First-principles data

1. (1 1 0)-oriented AlCuPdZn surface (F-43m), 10.6 Å film: rev-vdW-DF2 WF 4.95 eV
2. MgTiZn (P4/nmm), (100) surface, 7.9 Å film: DFT (PBEsol) WF 3.60 eV
3. (1 0 0)-oriented Ir<sub>8</sub>Rh surface (I4/mmm), 16.2 Å film: r2SCAN meta-GGA WF 4.89 eV
4. (1 1 0)-oriented NNb<sub>3</sub>Si surface (Cmcm), 12.5 Å film: r2SCAN meta-GGA WF 3.76 eV
5. (11-20)-oriented LaMgNi<sub>2</sub>P<sub>2</sub> surface (P-3m1), 5.9 Å film: DFT-LDA WF 3.96 eV
6. NiS<sub>2</sub>, slab model of the (100) surface, about 9 Å thick, with Te for the outermost S: SOGGA WF 4.32 eV
7. (1 0 0)-oriented Ga<sub>3</sub>LaRh surface (I4mm), 4.3 Å film: r²SCAN+SOC WF 3.96 eV
8. Rb2RhCo2S4 (Fmmm), (110) surface, 7.4 Å film: DFT-LDA WF 3.66 eV